Calculations on the reaction MoO2Cl2 → MoO2Cl* + Cl* (opening one of the surface's Si-Ge bonds) on Si-OH/Ge-H-terminated Si0.5Ge0.5(100), every dimer having OH on its Si and H on its Ge, on alternate sides of the row (cell footprint 1.22 nm², gas pressure set to 10 Pa) with transition-state theory on optB88-vdW//r²SCAN+rVV10 (remark: r2SCAN+rVV10 missed its lab check on sticking probabilities; a lower, reacted state exists; a structure isn't fully relaxed; its electronic state is in doubt; one random arrangement of the alloy; other bonds change too; the product can fall back, so it assumes a further step that takes 1 s; with estimated vibrations) yield a log10 of the net rate per site in s⁻¹ at 150 °C, ignoring competing reactions of -2.9, a log10 of the net rate per site in s⁻¹ at 250 °C, ignoring competing reactions of -5.0, a log10 of the net rate per site in s⁻¹ at 350 °C, ignoring competing reactions of -6.5 and a log10 of the net rate per site in s⁻¹ at 450 °C, ignoring competing reactions of -7.5.

With transition-state theory on ωB97M-V//r²SCAN+rVV10, we obtain for H2 adsorbed on amorphous WO3 with a surface OH density of 4.1 per nm², a proxy for native tungsten oxide, with the product of O-H* + MoOF4 → O-MoOF3* + HF in place (cell footprint 1.46 nm², gas pressure set to 10 Pa) (remark: not checked against measurements; one patch of a glass that a learned potential made; the precursor's own reaction is doubtful) a log10 of the equilibrium fractional coverage by the intact molecule at 250 °C, ignoring reactions of -7.9.

With transition-state theory on optB88-vdW//r²SCAN+rVV10, we obtain for the reaction Ru(PhEt)(Et-chd) → Ru(Et-chd)* + PhEt* (Ru(PhEt)(Et-chd) = (1-ethyl-1,4-cyclohexadiene)(ethylbenzene)ruthenium) on clean (0001) facet of Co (cell footprint 1.47 nm², gas pressure set to 10 Pa) (remark: r2SCAN+rVV10 missed its lab check on sticking probabilities; crowded by its periodic images; from a constrained structure, not a true saddle; the adsorbed molecule has a nearly broken bond; with estimated vibrations) a log10 of the net rate per site in s⁻¹ at 150 °C, ignoring competing reactions of 4.2, a log10 of the net rate per site in s⁻¹ at 250 °C, ignoring competing reactions of 4.1, a log10 of the net rate per site in s⁻¹ at 350 °C, ignoring competing reactions of 4.1 and a log10 of the net rate per site in s⁻¹ at 450 °C, ignoring competing reactions of 3.9.

Calculations on TiCl4 adsorbed on a full inhibitor layer of (dimethylamino)trimethylsilane (bound by SiMe3(NMe2) + H* → SiC3H9* + C2H7N; 3.4 per nm²) on amorphous TiO2 with 4.1 OH per nm² (1.46 nm² cell, gas at 10 Pa) with transition-state theory on HSE06-D3(BJ)//r²SCAN+rVV10 (remark: not checked against measurements; one patch of a glass that a learned potential made; with estimated vibrations) yield a log10 of the equilibrium fractional coverage by the intact molecule at 250 °C, ignoring reactions of -2.0.

Calculations on a full inhibitor layer of diethyl disulfide (bound by Et2S2 → 2 C2H5S*) on bare Cu(111) (1.48 nm² cell, 2.7 molecules per nm²) with optB88-vdW//r²SCAN+rVV10 (remark: r2SCAN+rVV10 missed its lab check on layers' densities and losses) yield a mean ΔEr per molecule of -2.40 eV.

With transition-state theory on r²SCAN+rVV10, we obtain for the reaction O-H* + Ru(EtCp)2 → O-Ru(EtCp)* + EtCpH (Ru(EtCp)2 = bis(ethylcyclopentadienyl)ruthenium) at a full inhibitor layer of 2,2,6,6-tetramethyl-3,5-heptanedione (enol) (bound by Hthd + OH* → C11H19O2* + H2O; 1.4 per nm²) on amorphous SiO2 with 4.1 OH/nm² (cell footprint 1.45 nm², gas pressure set to 10 Pa) (remark: not checked against measurements; one patch of a glass that a learned potential made; the reference layer relaxed to a lower form; the slab has a lower form; with estimated vibrations) a log10 of the net rate per site in s⁻¹ at 150 °C, ignoring competing reactions of -32.7 and a log10 of the net rate per site in s⁻¹ at 250 °C, ignoring competing reactions of -27.1.

Calculations on the reaction C6H15O3Si* + H2 → Si(nPr)(OMe)3 + H* at a full inhibitor layer of trimethoxy(propyl)silane (bound by Si(nPr)(OMe)3 → SiC6H15O3* + ½ H2; 1.8 per nm²) on clean (111) facet of Pt (cell footprint 1.67 nm², gas pressure set to 10 Pa) with transition-state theory on optB88-vdW//r²SCAN+rVV10 (remark: r2SCAN+rVV10 missed its lab check on layers' densities and losses; the saddle may be that of another motion) yield an Arrhenius activation energy Ea with the adsorbed state as initial state, T = 250 °C of 0.31 eV, a base-10 logarithm of the unimolecular rate constant from the adsorbed state in s⁻¹ at 250 °C of 8.7, a log kb (base 10, backward reaction, s⁻¹) at 250 °C of 2.9 and a log10 of the reactive uptake coefficient at 250 °C of -4.8.

Calculations on the reaction C5H9O2* + H2O → tBuCOOH + OH* at a full inhibitor layer of pivalic acid (bound by tBuCOOH + OH* → C5H9O2* + H2O; 3.3 per nm²) on amorphous HfO2 with 6.7 OH per nm² (1.19 nm² cell, gas at 10 Pa) with transition-state theory on r²SCAN+rVV10 (remark: this method missed its lab check on layers' densities and losses; a higher saddle may lie on the way; includes a rearrangement of the surface; one patch of a glass that a learned potential made) yield a log10 of the net rate per site in s⁻¹ at 150 °C, ignoring competing reactions of -3.3, a log10 of the net rate per site in s⁻¹ at 250 °C, ignoring competing reactions of -1.5, a log10 of the net rate per site in s⁻¹ at 350 °C, ignoring competing reactions of -0.6 and a log10 of the net rate per site in s⁻¹ at 450 °C, ignoring competing reactions of -0.3.

Calculations on HfCl4 adsorbed on a full inhibitor layer of aniline (bound by aniline → C6H6N* + ½ H2; 3.4 per nm²), less one molecule per cell, on bare W-terminated (0001) WC (0.88 nm² supercell) with r²SCAN+rVV10 (remark: not checked against measurements; the layer has a lower form) yield an E_ads of the molecule (negative = bound) of -1.97 eV.

Calculations on the reaction C8H17S* → C8H17* + S* at a full inhibitor layer of 1-octanethiol (bound by OctSH → C8H17S* + ½ H2; 5.9 per nm²) on clean (110) facet of Mo (1.54 nm² supercell) with transition-state theory on rev-vdW-DF2//r²SCAN+rVV10 (remark: r2SCAN+rVV10 missed its lab check on layers' densities and losses; with estimated vibrations) yield an Arrhenius activation energy for the forward reaction (250 °C) of 0.65 eV, a decadic logarithm of the rate constant for the forward step in s⁻¹ at 250 °C of 7.1 and a log10 of the one-way (forward) rate per site in s⁻¹ at 250 °C, with no reverse reaction of 7.1.

With r²SCAN+rVV10, we obtain for the reaction C3H9Si* → CH3* + C2H6Si* at a full inhibitor layer of (dimethylamino)trimethylsilane (bound by SiMe3(NMe2) → SiC3H9* + C2H6N*; 1.1 per nm²) on Ru(0001)-(2×2)-O (0.25 ML, hcp sites) (1.76 nm² supercell) (remark: this method missed its lab check on layers' densities and losses; the products may lie far above their lowest places) a reaction energy to the adsorbed products of 0.81 eV.

Calculations on the reaction Hf(NMe2)4 → C8H23HfN4* + H* (by C-H scission; Hf(NMe2)4 = tetrakis(dimethylamido)hafnium) at a full inhibitor layer of tris(dimethylamino)(methyl)silane (bound by SiMe(NMe2)3 → SiC5H15N2* + C2H6N*; 1.3 per nm²) on clean (110) facet of W (cell footprint 1.48 nm², gas pressure set to 10 Pa) with transition-state theory on rev-vdW-DF2//r²SCAN+rVV10 (remark: not checked against measurements; an unconfirmed saddle; the inhibitors move aside, over an unknown barrier; with estimated vibrations) yield an Arrhenius activation energy Ea with the adsorbed state as initial state, T = 250 °C of 1.67 eV, a base-10 logarithm of the unimolecular rate constant from the adsorbed state in s⁻¹ at 250 °C of -7.5 and a log10 of the reactive uptake coefficient at 250 °C of -20.0.